Calculated properties

Compound  Space group  System  Theory  Remark  Result
polar orthorhombic ZrO2 (space group 29) with cation-site Sr at 9.38% and compensating O vacancies on 4.69% of the O sublattice  -  stress-free, one quasi-random Zr29Sr3O61 cell  hybrid DFT (HSE06)  not checked against measurements; the polar phase is strongly distorted  calculated Eg (counting any defect levels) 5.17 eV
cleavage of the S(O)H–O bond in gas-phase HSO2  -  -  CCSD(T)//ωB97X-D3(BJ)  not checked against measurements  BDE(0 K) 3.75 eV
Ga2O3 in the amorphous state  -  Ga atom (bonded to 4 O; 3.69 Å from the defect) at interstitial H (charge +1; as a hydroxyl; nearest metals Ga at 2.4 Å, Ga at 2.5 Å, Ga at 2.5 Å, Ga at 2.7 Å and Ga at 2.8 Å)  LAK on r2SCAN geometries  such values missed their lab check; a learned potential made the glass; the sign means little, as η is near 1  ⁷¹Ga quadrupole coupling constant (C_Q) -9.2 MHz
gas-phase dissociation MoMeF3 → MoMeF2 + F  -  -  B2GP-PLYP-D3(BJ)//ωB97X-D3(BJ)  not checked against measurements  BDE(0 K) 5.08 eV
alpha-quartz SiO2  P3221  vacancy of O, net spin 1 μB at charge +1 and 0 μB at charge 0, in a metastable form at charge +1  DD-r2SCAN  one charge is never the lowest (negative U)  configuration coordinate displacement ΔQ for the +1/0 transition 2.93 amu^½ Å; largest shift in atomic position between the relaxed +1 and 0 charge states 0.31 Å
CHC* on Co/Si-terminated CoSi(100)  -  1.17 nm² cell  r2SCAN+rVV10//rev-vdW-DF2  not checked against measurements; the slab's lower magnetic state isn't used  average formation energy per adsorbate at a coverage of 0.9 nm⁻², relative to gas-phase CH4 and H2 3.51 eV; average formation energy per adsorbate at a coverage of 1.7 nm⁻², relative to gas-phase CH4 and H2 3.51 eV; average formation energy per adsorbate at a coverage of 2.6 nm⁻², relative to gas-phase CH4 and H2 3.46 eV; average formation energy per adsorbate at a coverage of 4.3 nm⁻², relative to gas-phase CH4 and H2 3.51 eV; average formation energy per adsorbate at a coverage of 5.1 nm⁻², relative to gas-phase CH4 and H2 3.51 eV
intermediate of the gas-phase abstraction MoO2Br2 + SiH3 → MoO2Br + SiH3Br  -  doublet, with both the old and the new bonds, off the path  PW6B95-D3(BJ)//ωB97X-D3(BJ)  not checked against measurements  ΔH(298 K) relative to separated reactants -98.9 kJ/mol
acetone adsorbed on bare α-MoO3(010)  -  coverage 0.77 per nm², intact  RPBE-D3//r2SCAN+rVV10  -  adsorption energy (negative if bound) -0.36 eV
amorphous SiO2 with an orthorhombic Hf0.5Zr0.5O2(100) overlayer  -  O atom (bonded to 2 Hf at 2.02 to 2.37 Å and 1 Zr at 2.05 Å; 4.2 Å from the defect's centre; 2.9 Å into the orthorhombic Hf0.5Zr0.5O2 from the interface) at interstitial H (charge -1; 4.1 Å into the orthorhombic Hf0.5Zr0.5O2 from the interface) in a stack  r2SCAN ΔSCF on HSE06 geometries  atoms' shifts narrowly missed their lab check; one small model of the interface; the alloy is an ordered stand-in  core-level O 1s binding-energy shift (relative to the mean line inside the orthorhombic Hf0.5Zr0.5O2 without the defect) -0.68 eV
Cu  Fm-3m  in biaxial tension in (100), equal strains in the plane, free along its normal  DFT (r2SCAN)  -  strain energy at 0.8% biaxial strain 0.6 meV per atom; strain energy at 2% biaxial strain 3.4 meV per atom; strain energy at 4% biaxial strain 11.5 meV per atom; strain energy at 5% biaxial strain 16.2 meV per atom; strain energy at 6% biaxial strain 20.9 meV per atom; strain energy at 8% biaxial strain 29.2 meV per atom
amorphous In-Ga-Zn oxide (In:Ga:Zn = 1:4:1)  -  Zn atom (neighbours O at 1.92, 1.96 and 1.98 Å; H at 1.70 Å; nearest metal Ga at 2.88 Å; 1.7 Å from the defect) at an O vacancy holding one H (charge 0; as H on metal; the missing O was bonded to 1 In, 1 Ga and 1 Zn; nearest metals Ga at 1.7 Å, In at 1.8 Å, Zn at 2.1 Å, Ga at 3.5 Å and Zn at 3.6 Å)  DFT (r2SCAN)  a learned potential made the glass; it may ionize in a larger cell; this form is never the stable one in HSE06  site-projected s spin magnetisation (PAW sphere) 0.023 electrons; p component of the local spin magnetization in the PAW sphere 0.030 electrons; d contribution to the atomic spin moment inside the PAW sphere 0.010 electrons
single adatom of Ru on Co(0001) with one quarter of its top-layer sites taken by Cr  -  -  transition-state theory on r2SCAN+rVV10 with RPBE's prefactor  not checked against measurements; functionals disagree on its spin; the added element's arrangement is assumed  adatom hop rate per path along the easy diffusion direction at 25 °C 32 s⁻¹; adatom hop rate per path along the easy diffusion direction at 100 °C 4900 s⁻¹; adatom hop rate per path along the easy diffusion direction at 250 °C 1.5e+06 s⁻¹; adatom hop rate per path along the easy diffusion direction at 400 °C 3.6e+07 s⁻¹